According to RPBE, Au_Pt in Na2Pt (#63) (biaxial ε∥ = +1.5% on (10-10), doping level 1/8) (remark: doubtful: it includes the strain energy of another functional's geometry) has a substitution energy of -0.90 eV. According to PBE+D3(BJ), Zr_Nb in NbS3SeW (#156) (1 of 4 replaced) has a substitution energy of -0.25 eV.